Simulation summary

r2SCAN+rVV10 run on Br2 Co1 F2 Ni1 in #6 finished: mass per unit volume = 4.764 g/cm^3, average nearest-neighbor distance = 2.170 Å, mean bond length at the Co site for 3-fold coordination = 2.070 Å, mean bond length at the Ni site for 3-fold coordination = 2.065 Å
r2SCAN run on Ag1 Cs4 I3 in #65, external pressure of 8 GPa finished: mass per unit volume = 5.540 g/cm^3, average nearest-neighbor distance = 3.389 Å, minimum first-shell coordination distance d_min of Ag = 3.307 Å, longest Ag–neighbour distance in the first coordination sphere = 3.416 Å, relative volume change = -34.46 %
r2SCAN+D3(BJ) run on TaSnS3Se in P3m1 finished: mass per unit volume = 6.072 g/cm^3, average nearest-neighbor distance = 2.552 Å, lattice parameter a = 3.476 Å, cell parameter along the c axis = 12.41 Å, average nearest-neighbor distance at the 6-coordinate Sn site = 2.574 Å
HSE06 run on Al1 As4 Ga4 In1 P2 in #21 finished: mass per unit volume = 4.731 g/cm^3, average nearest-neighbor distance = 2.437 Å, lattice parameter a = 5.672 Å, cell parameter along the b axis = 17.07 Å, cell parameter along the c axis = 5.671 Å, mean bond length at the In site for 4-fold coordination = 2.593 Å